DFT results

With r²SCAN+rVV10, we obtain for K2AgLaCl6 in P2_1/c, monoclinic an occupied La 4f band center relative to the valence band maximum of -1.80 eV, a number of 3p electrons per chlorine atom in filled states of 5.6 and an occupied Cl 3p band center relative to the valence band maximum of -2.26 eV.